Compound	System	Functional	Remark	Result
sinoite (Si2N2O)	N-vacancy pair (N_O–v_O), global-minimum configuration found for each charge state	HSE06	its two charges lie on unlike sites or axes; not checked against measurements	donor level (+1/0) above Ev 1.90 eV; pressure coefficient of the energy separation from the VBM up to the (+1/0) level -89 meV/GPa; d[EC − ε(+1/0)]/dP 147 meV/GPa
a single In adatom on Ni(111)	-	r2SCAN+rVV10	this method missed its lab check on metal adatoms	Eb of the adatom relative to the free atom (negative = bound) -3.414 eV
the reaction Ru(Me-amd)2(CO)2* → Ru(Me-amd)(CO)2* + Me-amd* on Ru(10-15) precovered with 1.8 Me-amd per nm²	1.69 nm² cell, Me-amd: N,N'-dimethylacetamidinate	harmonic transition-state theory on r2SCAN+rVV10//rev-vdW-DF2	the same calculation in rev-vdW-DF2 missed its lab check on clean surfaces' barriers; the barrier may be far too high, as the path may not begin at the reactant's lowest pose; may be too fast, as any rise to the separated fragments isn't counted	base-10 logarithm of the forward reaction rate constant in s⁻¹ at 200 °C 8.7; base-10 logarithm of the forward reaction rate constant in s⁻¹ at 300 °C 9.7; base-10 logarithm of the forward reaction rate constant in s⁻¹ at 400 °C 10.4; log₁₀ of the reaction probability per gas-surface collision at 300 °C, without blocking by the layer 0.0
a-InGaZnO (In:Ga:Zn = 1:4:1)	In atom (with a share of the trapped electrons; neighbours O at 2.23, 2.24, 2.28, 2.36 and 2.45 Å; nearest metal Zn at 2.61 Å; 3.31 Å from the defect) at interstitial H (charge -1; as a hydroxyl; nearest metals Ga at 2.3 Å, Ga at 2.5 Å, Ga at 2.5 Å, Ga at 2.9 Å and In at 3.3 Å)	HSE06 on r2SCAN geometries	such values missed their lab check, which had only other elements; a learned potential made the glass; metals trap two of the electrons, and in HSE06 such forms are almost never as stable as charge +1; includes a lasting rearrangement of the glass	¹¹⁵In quadrupolar coupling constant C_Q -340 MHz; asymmetry parameter of the nuclear quadrupole interaction 0.33
β-Si3N4(0001) surface with 6.0 NH2/nm² and 6.0 NH/nm²	reaction N-H* + N-Zr(C5H5)(NMe2)2* → (N)2Zr(C5H5)(NMe2)* + HNMe2 (later ligand exchange; following N-H* + ZrCp(NMe2)3 → N-Zr(C5H5)(NMe2)2* + HNMe2; the grafted Zr is bonded to one NH of the surface), simulation cell of area 1.50 nm²	transition-state theory on HSE06-D3(BJ)//r2SCAN+rVV10	r2SCAN+rVV10 missed its lab check on barriers; may be largely strain	log_10 of the elementary rate constant k in s⁻¹ for passage over the barrier at T = 100 °C 2.6; log_10 of the elementary rate constant k in s⁻¹ for passage over the barrier at T = 200 °C 4.7; log_10 of the elementary rate constant k in s⁻¹ for passage over the barrier at T = 300 °C 6.0; log_10 of the elementary rate constant k in s⁻¹ for passage over the barrier at T = 400 °C 7.0
wurtzite AlN with In on 16.7% of the cation sites and La on 16.7% of the cation sites	stress-free, one quasi-random Al32In8La8N48 cell, single domain	HSE06	the same calculation in r2SCAN+rVV10 missed its lab check	piezoelectric coefficient d33 6.5 pm/V; piezoelectric coefficient d31 -3.2 pm/V; piezoelectric coefficient d15 -6.9 pm/V; d33,f (clamped film, along c) 4.30 pm/V
bare rutile TiO2(110)	ordered monolayer of the thiol C10H5F17S (R-SH → RS* + H*, R = 1H,1H,2H,2H-perfluorodecyl, H* on a surface anion)	optB88-vdW on rev-vdW-DF2 geometries	this kind of calculation missed its lab check; sensitive to the slab's thickness; at one density or more, protons moved, so the layer isn't quite the equation's product	most stable coverage by energy per molecule (among 2.09, 2.61 and 3.49) 2.09 molecules/nm²
H_i defect in amorphous In-Sn-Zn oxide, cation ratio In:Sn:Zn = 3:1:2	145-atom model no. 5, EF = E_CBM, chemical potential from ½H2	HSE06	a learned potential made the glass; not checked against measurements	min. E_f over sites (charge state +1) -1.51 eV; formation energy of the charge -1 defect at its most stable site, with only hydrides counted in the -1 state 1.19 eV